Au5CuSn6 (C2/m) | r²SCAN | density of states within about 0.4 eV of the Fermi level 0.364 states/eV per atom
tetragonal AlRe2 (I4/mmm) | LAK | density of states within about 0.4 eV of the Fermi level 0.421 states/eV per atom
HfTaNb4N6 (Pm), P substituting for N (next to 1 Hf, 3 Nb and 2 Ta), 1 in 12 | GGA-PBEsol | density of states within about 0.4 eV of the Fermi level 0.304 states/eV per atom
trigonal TaSi4C5 (P3m1), substitutional nitrogen on the carbon site (site 3 of 5), 1 out of 20 | r²SCAN | density of states within about 0.4 eV of the Fermi level 0.185 states/eV per atom
spinel Co3S4 | DFT-LDA | density of states within about 0.4 eV of the Fermi level 0.578 states/eV per atom
niccolite (NiAs), neutral antisite arsenic on the nickel sublattice, periodic cell with 32 atoms | GGA-PBEsol | density of states within about 0.4 eV of the Fermi level 0.530 states/eV per atom
orthorhombic CdLaLiP2 (Pmmm), substitutional gallium on the cadmium site, with 25% gallium | r²SCAN | density of states within about 0.4 eV of the Fermi level 0.256 states/eV per atom
trigonal MoP (P3m1), neutral interstitial boron atom, periodic cell with 36 atoms | GGA-PBE | density of states within about 0.4 eV of the Fermi level 0.362 states/eV per atom
tetragonal SnCSi6 (P-42m) | r²SCAN | density of states within about 0.4 eV of the Fermi level 0.132 states/eV per atom | energy of mixing from SnSi3 and CSi3 in the P-4m2 structure 131.9 meV/atom
La2CuO4 (Cmce) | GGA-PBE | density of states within about 0.4 eV of the Fermi level 0.154 states/eV per atom
Hf3TiC4 (Pmmm), Ta substituting for Ti, 1 in 4 | GGA-PBEsol | density of states within about 0.4 eV of the Fermi level 0.162 states/eV per atom
trigonal Sn2SSeTe2 (P3m1), neutral antisite tin on the tellurium sublattice (site 2 of 2), periodic cell with 24 atoms | PBE+D3(BJ) | density of states within about 0.4 eV of the Fermi level 0.445 states/eV per atom